DFT results

Q: What does PET-OMat-S (machine-learned potential) give for a (11-20) slab of trigonal Co2Al intermetallic [P-3m1] (5.9 Å film)?
A: The γ_surf is 2.08 J/m2.

Task: estimate the DFT (PBE) result for the (100) surface of alpha-CdSO4 [Pmn21] (9.9 Å film).
Answer: γ_surf 0.32 J/m2

Q: What does DFT (PBEsol) give for the (11-20) surface of wurtzite AlP [P63mc] (9.7 Å film)?
A: The γ_surf is 0.91 J/m2.

Q: What does PBEsol+D3(BJ) give for the tetragonal gallium aluminum phosphide GaAl4P5(100) surface [I-4] (4.4 Å film) (remark: doubtful: it includes the strain energy of another functional's geometry)?
A: The γ_surf is 1.44 J/m2.

Task: estimate the MACE-MPA-0 (machine-learned potential) result for the (010) surface of HfTiNbN3 [Imm2] (4.4 Å film).
Answer: γ_surf 1.39 J/m2

Task: estimate the PBE+D3(BJ) result for the β-Si3N4(0001) surface (7.3 Å film) (remark: doubtful: it includes the strain energy of another functional's geometry).
Answer: γ_surf 3.07 J/m2
Experiment gives Si3N4 (phase not stated) a mean surface energy of 1.8 J/m² (clean powder).

Task: estimate the DFT (PBEsol) result for the rhombohedral In5PAs4(11-20) surface [R3m] (6.4 Å film).
Answer: γ_surf 0.60 J/m2

Q: What does SevenNet-l3i5 (machine-learned potential) give for the rhombohedral GeSiCSn(11-20) surface [R3m] (3.8 Å film)?
A: The γ_surf is 0.89 J/m2.

Q: What does DFT (PBEsol) give for the (001) surface of CdO [Fm-3m] (9.4 Å film)?
A: The γ_surf is 0.68 J/m2.
As measured, CdO (Fm-3m) has a mean surface energy of 0.5 J/m² (rough surface enthalpy from heat of dissolution of powder, heat of solution calorimetry).

Q: What does PET-OMAD-S (machine-learned potential) give for the orthorhombic hafnium oxide HfO2(001) surface [Pbca] (10.1 Å film)?
A: The γ_surf is 1.72 J/m2.

Task: estimate the DFT-LDA result for the WC-type NbN(11-20) surface (13.2 Å film) (remark: doubtful: it includes the strain energy of another functional's geometry).
Answer: γ_surf 3.65 J/m2

Q: What does PET-OMat-S (machine-learned potential) give for the monoclinic iron nickel boride FeNiB2(010) surface [P2_1/m] (6.0 Å film)?
A: The γ_surf is 2.82 J/m2.

Q: What does PET-OMat-S (machine-learned potential) give for a (110) slab of cubic CoTi intermetallic [Pm-3m] (12.5 Å film)?
A: The γ_surf is 1.71 J/m2.

Task: estimate the MACE-MPA-0 (machine-learned potential) result for the (11-20) surface of HfMoCN [P3m1] (7.4 Å film).
Answer: γ_surf 2.07 J/m2

Q: What does DFT (PBE) give for the orthorhombic titanium tin oxide TiSnO4(010) surface [Cmmm] (13.3 Å film) (remark: doubtful: it includes the strain energy of another functional's geometry)?
A: The γ_surf is 0.63 J/m2.

Task: estimate the DFT (r2SCAN) result for the cubic iridium oxide IrO2(110) surface [Pa-3] (8.6 Å film).
Answer: γ_surf 2.30 J/m2